polar orthorhombic (Pca21) Hf0.5Zr0.5O2 with Ca on 6.25% of the cation sites and compensating vacancies on 3.12% of the O sites, (111) film at -2% biaxial strain, one quasi-random Hf15Zr15Ca2O62 cell
functional: LDA
remark: not checked against measurements
average clamped static dielectric constant: 23.3
static dielectric constant perpendicular to the film plane at constant strain: 24.6
mean high-frequency relative permittivity: 5.19
static k value along the long a-axis at fixed strain: 19.3
ε22(0), electronic plus ionic, at fixed strain: 22.4
clamped static relative permittivity along the polar axis c: 28.1

perovskite-type SrSnO3, (111) film biaxially strained by -2%, P21/c structure, pseudo-cubic cell with a ≤ b ≤ c, single domain, clamped at constant strain, 0 K
functional: PBEsol
remark: not checked against measurements
average static dielectric constant: 15.5
static out-of-plane permittivity: 16.7
static dielectric tensor component εaa: 16.0
static κ along the b axis: 15.3
static dielectric constant along c: 15.3

HfO2 with the monoclinic P21/c structure, Ba acceptors on 3.12% of the cation sublattice, O-site vacancies (1.56%) providing charge compensation, in-plane lattice fixed to the polar phase's (111) plane at +2% biaxial strain, most stable orientation of this phase, one Hf31BaO63 special quasirandom structure
functional: PBEsol
remark: not checked against measurements
average clamped static dielectric constant: 19.4
clamped static out-of-plane κ for a long axis about 55° and a 2-fold axis about 55° to the film normal, the normal lying in the obtuse angle: 20.6
mean high-frequency relative permittivity: 5.09
ε_min^S (static, smallest principal value): 16.1
middle eigenvalue of the static dielectric tensor at fixed strain: 20.9
ε_max^S (static, largest principal value): 21.3

TiO2 (rutile), (101) film strained 25% of the way to the lattice of WO2, space group P21/c, the ideal rutile cell's axes, single domain at 0 K and fixed strain
functional: LDA
remark: the same calculation in r2SCAN+rVV10 missed its lab check; its symmetry isn't settled; undoped rutile TiO2 comes out much too soft
average static dielectric constant: 510
static out-of-plane permittivity: 463
static dielectric tensor component εaa: 338
static κ along the b axis: 416
static dielectric constant along c: 790

polar orthorhombic (Pca21) HfO2 with Mo on 6.25% of the cation sites and compensating vacancies on 3.12% of the cation sites, stress-free, one quasi-random Hf29Mo2O64 cell
functional: LDA
average clamped static dielectric constant: 22.5
static k value along the long a-axis at fixed strain: 21.0
ε22(0), electronic plus ionic, at fixed strain: 23.8
clamped static relative permittivity along the polar axis c: 22.7

TiO2 anatase, monodomain I41/amd phase under 0% (001) epitaxial strain, ideal anatase axes chosen so that a ≤ b, 0 K, lattice vectors fixed
functional: LDA
remark: the same calculation in r2SCAN+rVV10 missed its lab check
average static dielectric constant: 44.6
static out-of-plane permittivity: 27.4
static dielectric tensor component εaa: 53.3
static κ along the b axis: 53.3
static dielectric constant along c: 27.4

polar orthorhombic (Pca21) HfO2, (111) film at -1% biaxial strain
functional: PBEsol
remark: not checked against measurements
average clamped static dielectric constant: 21.6
static dielectric constant perpendicular to the film plane at constant strain: 22.4
mean high-frequency relative permittivity: 5.14
static k value along the long a-axis at fixed strain: 19.3
ε22(0), electronic plus ionic, at fixed strain: 23.8
clamped static relative permittivity along the polar axis c: 21.6

polar orthorhombic (Pca21) ZrO2, (101) film at +3% biaxial strain
functional: LDA
remark: not checked against measurements
average clamped static dielectric constant: 29.6
static dielectric constant perpendicular to the film plane at constant strain: 27.1
mean high-frequency relative permittivity: 5.50
static k value along the long a-axis at fixed strain: 22.6
ε22(0), electronic plus ionic, at fixed strain: 33.4
clamped static relative permittivity along the polar axis c: 32.8

polar orthorhombic ZrO2 (space group Pca2_1) with 12.5% of the cations replaced by Al and 6.25% of the anions replaced by F, unstressed, disorder represented by a single Zr28Al4O60F4 quasirandom cell
functional: r2SCAN
remark: the polar phase is strongly distorted; a more distorted form of the stress-free polar phase is lower; linear only in small fields
average clamped static dielectric constant: 30.4
static k value along the long a-axis at fixed strain: 19.0
ε22(0), electronic plus ionic, at fixed strain: 30.5
clamped static relative permittivity along the polar axis c: 41.7

P21/c-phase HfO2 with 12.5% of cation sites Gd, 6.25% of cation sites Ge and 3.12% of O sites vacant to compensate charge, unstressed, disorder represented by a single Hf26Gd4Ge2O62 quasirandom cell
functional: HSE06
remark: a more distorted form of the stress-free monoclinic phase is lower
average clamped static dielectric constant: 17.3
ε_min^S (static, smallest principal value): 15.0
middle eigenvalue of the static dielectric tensor at fixed strain: 17.6
ε_max^S (static, largest principal value): 19.2

anatase-phase TiO2/HfO2 superlattice with (001) interfaces, 2 and 2 cation planes in turn, stress-free, space group P21/m, the ideal anatase cell's axes a ≤ b, single domain at 0 K and fixed strain
functional: r²SCAN+rVV10 with PBEsol's Born charges and ε∞
remark: this method missed its lab check
average static dielectric constant: 28.5
static εr normal to the layers: 16.6
static dielectric tensor component εaa: 46.0
static κ along the b axis: 22.7
static dielectric constant along c: 16.9

polar orthorhombic (space group No. 29) ZrO2 co-substituted with Al (6.25% of cation sites) and Gd (6.25% of cation sites) plus compensating O-site vacancies (3.12% of O sites), unstressed, disorder represented by a single Zr28Al2Gd2O62 quasirandom cell
functional: r²SCAN+rVV10
remark: a more distorted form of the stress-free polar phase is lower
average clamped static dielectric constant: 25.5
static k value along the long a-axis at fixed strain: 20.0
ε22(0), electronic plus ionic, at fixed strain: 27.2
clamped static relative permittivity along the polar axis c: 29.2

In/Ta co-doped tetragonal ZrO2 (P42/nmc) with 6.25% In and 6.25% Ta on the cation sites, unstressed, disorder represented by a single Zr28In2Ta2O64 quasirandom cell
functional: r2SCAN
remark: the same calculation in r2SCAN+rVV10 missed its lab check
average clamped static dielectric constant: 68.3
ε_min^S (static, smallest principal value): 18.1
middle eigenvalue of the static dielectric tensor at fixed strain: 91.0
ε_max^S (static, largest principal value): 95.9

polar orthorhombic (Pca21) Hf0.5Zr0.5O2 with Mn on 6.25% of the cation sites and compensating vacancies on 3.12% of the O sites, unstressed, disorder represented by a single Hf15Zr15Mn2O62 quasirandom cell
functional: PBEsol
average clamped static dielectric constant: 24.1
static k value along the long a-axis at fixed strain: 21.0
ε22(0), electronic plus ionic, at fixed strain: 25.2
clamped static relative permittivity along the polar axis c: 26.0

perovskite SrTiO3 with 1 Cd for Sr in 4 formula units, stress-free, space group Cm, pseudocubic axes a ≤ b ≤ c, single domain at 0 K and fixed strain
functional: r²SCAN+rVV10 with PBEsol's Born charges and ε∞
remark: this method missed its lab check; a very soft mode makes the permittivity uncertain along one axis; functionals disagree over twofold along one direction; functionals disagree on how polar it is; the cell is polar, so this may be a frozen ferroelectric's response; omits the quantum motion that keeps real SrTiO3 non-polar
average static dielectric constant: 950
static dielectric tensor component εaa: 2490
static κ along the b axis: 139
static dielectric constant along c: 216

tetragonal (P42/nmc) ZrO2 doped with 12.5 cation% Si clustered on neighboring cation sites, Zr28Si4O64 supercell, zero stress
functional: r2SCAN
remark: the same calculation in r2SCAN+rVV10 missed its lab check; the tetragonal cell is distorted, and is tetragonal only on average
average clamped static dielectric constant: 34.1
ε_min^S (static, smallest principal value): 20.6
middle eigenvalue of the static dielectric tensor at fixed strain: 37.4
ε_max^S (static, largest principal value): 44.2